Task: estimate the LDA result for TiPtS4 [P2/m] (on the lattice of HfPtS4).
Answer: theoretical energy band gap 0.2 eV